{"formula": "monoclinic Cr1 Mo1 V8", "sg": "C2/m", "xc": "DFT-HSE06", "computed bandgap energy [eV]": 0.00}
{"formula": "trigonal ordered Ga0.5Al0.5Sb0.625As0.375", "sg": "P3m1", "case": "(11-20) plane strained biaxially by -2.25%", "xc": "PET-MAD-S 1.6+D3(BJ) (machine-learned potential)", "atomic volume [Å³ per atom]": 25.5}
{"formula": "rhombohedral Mn1 O8 Ti3", "sg": "R-3m", "xc": "DFT-HSE06", "threshold energy for strong absorption (10 per micrometer) [eV]": 4.065, "reflectivity at 589 nm [%]": 17.93, "refractive index at a wavelength of 589 nm": 2.469, "extinction coefficient at 589 nm": 0.000, "refractive index at a wavelength of 193 nm": 2.307, "extinction coefficient at 193 nm": 1.812}
{"formula": "RuNi2Cu5", "sg": "C2/m", "xc": "DFT-PBEsol", "reflectivity at 589 nm [%]": 66.20, "refractive index at a wavelength of 589 nm": 2.613, "extinction coefficient at 589 nm": 4.228, "refractive index at a wavelength of 193 nm": 1.268, "extinction coefficient at 193 nm": 1.944}
{"formula": "hexagonal ordered GaTe0.5Se0.5", "sg": "P63mc", "case": "(0001) plane strained biaxially by +1.6%", "xc": "PET-OMat-S+D3(BJ) (machine-learned potential)", "lowest optical-branch frequency at the BZ center (negative for an imaginary mode) [1/cm]": 18.21}
{"formula": "rhombohedral Al3 Nb2 Zn1", "sg": "R-3m", "xc": "DFT-PBEsol", "lowest optical-branch frequency at the BZ center (negative for an imaginary mode) [1/cm]": 113.5}
{"formula": "Sc3NiZn2", "sg": "P4/mmm", "xc": "r2SCAN-L", "atomic volume [Å³ per atom]": 17.5}
{"formula": "orthorhombic ordered Sr1.5Ca0.5Au3Ag", "sg": "F222", "case": "at 2 gigapascals", "xc": "DFT-r2SCAN", "average DOS within approximately ±0.4 eV of the Fermi level [states/eV per atom]": 0.334}
{"formula": "tetragonal Bi1 K1 Zn1", "sg": "P4/nmm", "xc": "DFT-r2SCAN", "lattice parameter a [Å]": 4.753, "c-axis length [Å]": 8.161, "crystal density [g/cm3]": 5.645, "average distance from each atom to its closest neighbor [Å]": 3.093}
{"formula": "monoclinic Hf5 O12 Ta1", "sg": "C2/m", "xc": "DFT-PBEsol", "enthalpy of formation [eV/atom]": -3.44}
{"formula": "monoclinic Cu2 Mn1 S3 Se1 Si1", "sg": "Cm", "case": "at 2.5 gigapascals", "xc": "optPBE-vdW", "largest atomic spin magnetic moment [μ_B]": 4.137}
{"formula": "trigonal O1 Sc2", "sg": "P-3m1", "xc": "DFT-PBEsol", "average DOS within approximately ±0.2 eV of the Fermi level [states/eV per atom]": 0.884, "average Fermi velocity [10⁵ m/s]": 2.500, "G_VRH [GPa]": 45.69, "Hill-averaged Young's modulus [GPa]": 120.4, "c11 [GPa]": 224.7, "c12 [GPa]": 41.00}